Computed values

When Nb-site Pt in amorphous NbN (sample mean, one value per site) is calculated with RPBE on r2SCAN geometries (remark: not checked against measurements; a learned potential made the glass; some hops don't start from their lowest state; some hops differ from the host atom's; sites were chosen for an easy hop of the host's atom), the binding energy with an adjacent niobium vacancy, positive when binding is favorable is -0.23 eV and the activation energy of the vacancy hop relative to that of Nb itself (difference in barriers minus vacancy binding) is -1.05 eV.